DFT results

According to r2SCAN50, As substituting for O (next to 2 Ca and 4 Sr) in Sr3CaO4 in Pm-3m (1 in 16) has a calculated E$_{LUMO}$ − E$_{HOMO}$ of 3.834 eV, a net spin magnetisation per cell of 1 Bohr magnetons and a largest local magnetic moment (spin contribution) of 0.590 Bohr magnetons. According to HSE06, vanadium-site Hf in monoclinic Ag$_{2}$VPO$_{6}$ in C2/m (1/4 substitution) has a calculated E$_{LUMO}$ − E$_{HOMO}$ of 1.719 eV, a net spin magnetisation per cell of 1 Bohr magnetons and a largest local magnetic moment (spin contribution) of 0.505 Bohr magnetons. According to HSE06, vanadium-site Lu (5-fold site) in triclinic V$_{2}$O$_{5}$ in P-1 (1/8 substitution) has a calculated E$_{LUMO}$ − E$_{HOMO}$ of 0.286 eV, a net spin magnetisation per cell of 2 Bohr magnetons and a largest local magnetic moment (spin contribution) of 1.113 Bohr magnetons. According to HSE06, rhombohedral Sb$_{4}$Te$_{3}$ in R-3m has a calculated E$_{LUMO}$ − E$_{HOMO}$ of 0.082 eV. According to HSE06, As-site Se in enargite Cu$_{3}$AsS$_{4}$ (1/4 substitution) has a calculated E$_{LUMO}$ − E$_{HOMO}$ of 0.000 eV. At the HSE06 level, Pb-site Cu (site 3 of 3) in monoclinic Pb$_{3}$Sn$_{2}$S$_{4}$Se in C2 (1/15 substitution) shows a calculated E$_{LUMO}$ − E$_{HOMO}$ of 0.000 eV. According to r²SCAN, a neutral Si vacancy defect (site 9 of 9) in orthorhombic ordered Ge$_{0.1875}$Si$_{0.8125}$ in Pmm2 (32 atoms per supercell) has a calculated E$_{LUMO}$ − E$_{HOMO}$ of 0.000 eV. At the GGA-PBEsol level, Nb-site Co in hexagonal LiNbO$_{2}$ in P6$_{3}$/mmc (1/8 substitution) (remark: doubtful: the moment doesn't fit the electron count, so bands are partly filled on this k-mesh) shows a calculated E$_{LUMO}$ − E$_{HOMO}$ of 0.000 eV. According to HSE06, Li substituting for Mg (4-fold site) in Mg3Nb6O11 in P-3m1 (1 in 9) has a calculated E$_{LUMO}$ − E$_{HOMO}$ of 0.000 eV. According to DD-r2SCANH, O-site H in hexagonal BaMnCO$_{3}$F$_{2}$ in P6$_{3}$/m (1/18 substitution) has a calculated E$_{LUMO}$ − E$_{HOMO}$ of 4.226 eV, a net spin magnetisation per cell of 31 Bohr magnetons and a largest local magnetic moment (spin contribution) of 4.423 Bohr magnetons. According to GAM, Pt-site Si (site 3 of 3) in tetragonal PtS in P4$_{2}$/m (1/16 substitution) has a calculated E$_{LUMO}$ − E$_{HOMO}$ of 0.000 eV. According to r²SCAN, MgLa4Ru in F-43m has a calculated E$_{LUMO}$ − E$_{HOMO}$ of 0.000 eV.